Simulation summary

Compound; Symmetry; Functional; Result
Cs₂NaBP₂; C2/m; r2SCAN+rVV10; "mean Bader atomic volume of cesium 39.9 Å^3; mean Bader atomic volume of sodium 10.8 Å^3; mean Bader atomic volume of boron 18.6 Å^3; mean Bader atomic volume of phosphorus 38.7 Å^3"
K₂Ni(C₄O₂S₂)₂·2H₂O; P2₁/c; r2SCAN+rVV10; "mean Bader atomic volume of potassium 19.5 Å^3; mean Bader atomic volume of nickel 14.9 Å^3; mean Bader atomic volume of hydrogen 2.7 Å^3; mean Bader atomic volume of carbon 9.0 Å^3; mean Bader atomic volume of oxygen 18.7 Å^3; mean Bader atomic volume of sulfur 27.4 Å^3"
Ba₈Bi₅Br; I-4; r2SCAN+rVV10; "mean Bader atomic volume of barium 31.7 Å^3; mean Bader atomic volume of bismuth 58.2 Å^3; mean Bader atomic volume of bromine 44.3 Å^3"
Sr₂TeS; P4/mmm; r2SCAN+rVV10; "mean Bader atomic volume of strontium 20.0 Å^3; mean Bader atomic volume of tellurium 48.5 Å^3; mean Bader atomic volume of sulfur 41.2 Å^3"